At the BLYP level, TiV2MoN4 [P3m1] shows a density of electronic states g(E) within roughly 0.2 eV on either side of the Fermi level of 0.543 states/eV per atom.

At the TPSS level, Ta2CAs [R3m] shows a density of electronic states g(E) within roughly 0.2 eV on either side of the Fermi level of 0.450 states/eV per atom and a Fermi velocity averaged over the Fermi surface of 5.798 10⁵ m/s.

At the r2SCAN level, YZr2Au [P4mm] shows a density of electronic states g(E) within roughly 0.2 eV on either side of the Fermi level of 1.060 states/eV per atom, a Fermi velocity averaged over the Fermi surface of 2.280 10⁵ m/s, a ħω_p (directional average) of 3.069 eV, a Drude ħω_p (ab-plane component) of 3.426 eV, an intraband plasma frequency ω_p (E ∥ c) of 2.187 eV and a directionally averaged resistivity–mean free path product of 15.76 10⁻¹⁶ Ω m².

According to PBEsol, LaNiGe3 [I4mm] has a density of electronic states g(E) within roughly 0.2 eV on either side of the Fermi level of 0.245 states/eV per atom.

At the optB86b-vdW level, HfAuCuZn [F-43m] shows a density of electronic states g(E) within roughly 0.2 eV on either side of the Fermi level of 0.367 states/eV per atom and a Fermi velocity averaged over the Fermi surface of 5.905 10⁵ m/s.

According to TPSS, CaLaIr [P3m1] (on the lattice of SrLaIr) has a density of electronic states g(E) within roughly 0.2 eV on either side of the Fermi level of 0.519 states/eV per atom and a Fermi velocity averaged over the Fermi surface of 3.128 10⁵ m/s.

According to optB86b-vdW, hafnium digermanide [Cmcm] has a density of electronic states g(E) within roughly 0.2 eV on either side of the Fermi level of 0.281 states/eV per atom.

According to HSE06, LaCoSi3 [I4mm] has a density of electronic states g(E) within roughly 0.2 eV on either side of the Fermi level of 0.279 states/eV per atom.

At the PBEsol level, Co2NbSi2 [I4/mmm] shows a density of electronic states g(E) within roughly 0.2 eV on either side of the Fermi level of 0.490 states/eV per atom, an arithmetic mean of the Voigt and Reuss shear moduli of 117.4 GPa, a Young's modulus (Voigt–Reuss–Hill average) of 299.6 GPa, a C11 of 357.0 GPa, a C12 of 156.9 GPa and a C13 of 147.4 GPa.

At the r2SCAN level, CaYIr2 [P4/mmm] shows a density of electronic states g(E) within roughly 0.2 eV on either side of the Fermi level of 0.470 states/eV per atom.

At the r2SCAN+SOC level, ScZrSi2Sb2 [P4mm] shows a density of electronic states g(E) within roughly 0.2 eV on either side of the Fermi level of 0.416 states/eV per atom.

At the HSE06 level, InSn [P4/mmm] (at 3 GPa) shows a density of electronic states g(E) within roughly 0.2 eV on either side of the Fermi level of 0.427 states/eV per atom and a Fermi velocity averaged over the Fermi surface of 12.46 10⁵ m/s.

At the r2SCAN level, SrCa2LaNi [P4/mmm] (-1.5% biaxial strain in the (100) plane) shows a density of electronic states g(E) within roughly 0.2 eV on either side of the Fermi level of 0.722 states/eV per atom, a strain-induced change in total energy of 3.352 meV per atom and a mean in-plane normal stress in the tension-positive convention of -1.008 GPa.

At the HSE06 level, PdTe5 [P2/m] (+5.4% shear strain between [100] and [010]) shows a density of electronic states g(E) within roughly 0.2 eV on either side of the Fermi level of 0.274 states/eV per atom, a strain-induced change in total energy of 6.609 meV per atom and a shear stress component of 1.473 GPa.

According to LDA, Nb4GaSi [I422] has a density of electronic states g(E) within roughly 0.2 eV on either side of the Fermi level of 0.683 states/eV per atom.

According to TM, MgIrCu2 [P4/mmm] has a density of electronic states g(E) within roughly 0.2 eV on either side of the Fermi level of 0.525 states/eV per atom and a Fermi velocity averaged over the Fermi surface of 5.121 10⁵ m/s.

According to LDA, PdNi2Sn4 [R-3m] has a density of electronic states g(E) within roughly 0.2 eV on either side of the Fermi level of 0.358 states/eV per atom.

According to v2-sregTM, ZnPbPAs [R3m] (on the lattice of ZnSnPAs) has a density of electronic states g(E) within roughly 0.2 eV on either side of the Fermi level of 0.062 states/eV per atom.

According to WC, scandium monosulphide [P63/mmc] has a density of electronic states g(E) within roughly 0.2 eV on either side of the Fermi level of 0.597 states/eV per atom and a Fermi velocity averaged over the Fermi surface of 3.987 10⁵ m/s.

According to PBEsol, Sc2AsO2 [I4/mmm] has a density of electronic states g(E) within roughly 0.2 eV on either side of the Fermi level of 0.130 states/eV per atom.

At the r2SCAN+rVV10 level, CrNi5 [F-43m] (remark: not the ground state) shows a density of electronic states g(E) within roughly 0.2 eV on either side of the Fermi level of 1.323 states/eV per atom, an electron spin polarization in an energy window around E_F of -32.22 % and a max. atomic spin moment m_s of 3.302 μB.

According to PBEsol, GaAsSiO [P4/nmm] (on the lattice of CrAsSiO) (remark: doubtful) has a density of electronic states g(E) within roughly 0.2 eV on either side of the Fermi level of 0.350 states/eV per atom.

At the HSE06 level, Pd3Zn [Pm-3m] (+1.5% biaxial strain in the (001) plane) shows a density of electronic states g(E) within roughly 0.2 eV on either side of the Fermi level of 0.726 states/eV per atom, a Fermi velocity averaged over the Fermi surface of 4.520 10⁵ m/s, a strain-induced change in total energy of -1.109 meV per atom and a mean in-plane normal stress in the tension-positive convention of -0.400 GPa.

At the optB88-vdW level, ZrSeTe [P-3m1] shows a density of electronic states g(E) within roughly 0.2 eV on either side of the Fermi level of 0.270 states/eV per atom.

At the PBEsol+SOC level, Mn2OsSi [Pmmm] (on the lattice of Mn2FeSi) shows a density of electronic states g(E) within roughly 0.2 eV on either side of the Fermi level of 0.801 states/eV per atom, a max. atomic spin moment m_s of 2.224 μB and a maximum absolute m_orb over all atomic sites of 0.036 μB.

At the MVS level, Nb2PtS4Se2 [P3m1] shows a density of electronic states g(E) within roughly 0.2 eV on either side of the Fermi level of 0.481 states/eV per atom.

According to HISS, VTiCN [R3m] (at 2.5 GPa) has a density of electronic states g(E) within roughly 0.2 eV on either side of the Fermi level of 0.278 states/eV per atom and a Fermi velocity averaged over the Fermi surface of 6.103 10⁵ m/s.

At the PBEsol level, Lu3InS [Pm-3m] (on the lattice of Sc3InS) shows a density of electronic states g(E) within roughly 0.2 eV on either side of the Fermi level of 0.363 states/eV per atom, a ħω_p (directional average) of 3.671 eV and a directionally averaged resistivity–mean free path product of 20.53 10⁻¹⁶ Ω m².

At the vdW-DF level, MgAgAl4 [C2/m] (+0.8% biaxial strain in the (001) plane) shows a density of electronic states g(E) within roughly 0.2 eV on either side of the Fermi level of 0.387 states/eV per atom, a strain-induced change in total energy of 0.914 meV per atom and a mean in-plane normal stress in the tension-positive convention of 0.535 GPa.

At the HSE06 level, BaCuAgSnGe [Imm2] shows a density of electronic states g(E) within roughly 0.2 eV on either side of the Fermi level of 0.314 states/eV per atom.

At the r2SCAN+rVV10 level, ZnScIrPt [F-43m] shows a density of electronic states g(E) within roughly 0.2 eV on either side of the Fermi level of 0.286 states/eV per atom, a Fermi velocity averaged over the Fermi surface of 4.459 10⁵ m/s, a ħω_p (directional average) of 3.752 eV and a directionally averaged resistivity–mean free path product of 23.97 10⁻¹⁶ Ω m².

According to r2SCAN, hcp titanium (-1.2% biaxial strain in the (10-10) plane) has a density of electronic states g(E) within roughly 0.2 eV on either side of the Fermi level of 0.939 states/eV per atom, a Fermi velocity averaged over the Fermi surface of 3.126 10⁵ m/s, a strain-induced change in total energy of 3.263 meV per atom and a mean in-plane normal stress in the tension-positive convention of -2.491 GPa.